First-principles data

With r2SCAN+rVV10, we obtain for α-cristobalite SiO2(101) (4.9 single silanols per nm²) with adsorbed SiI4 (coverage 0.61 × 10¹⁴ cm⁻², molecular state) a min. d(H···I), H-bond with surface O-H as the donor of 2.70 Å and a largest change in I-Si bond length on adsorption of 0.022 Å.

With GGA-PBEsol, we obtain for rock-salt MgO with 8 Sr for Mg in 16 formula units (one quasi-random cell, stress-free, space group P1, pseudocubic axes a ≤ b ≤ c) (remark: not checked against measurements) an a-axis lattice constant of 4.647 Å, a unit-cell dimension b of 4.843 Å, a unit-cell edge length c of 5.007 Å, a unit-cell volume per formula unit (V/Z) of 28.15 Å³ and a largest deviation of α, β or γ from 90° of 1.5 degrees.